Calculated properties

HSE06 on r2SCAN geometries predicts that an O atom (bonded to 1 In, 1 Ga and 2 Zn; 3.67 Å from the defect) at an O vacancy (charge 0; the missing O was bonded to 2 In and 1 Ga; nearest metals Ga at 1.6 Å, In at 1.7 Å, In at 2.5 Å, In at 3.5 Å and In at 3.5 Å) in a-InGaZnO4 cooled at a rate of 270 × 10¹² K/s (remark: such values missed their lab check; a learned potential made the glass) has a C_Q (e²qQ/h) of ¹⁷O of -1.95 MHz.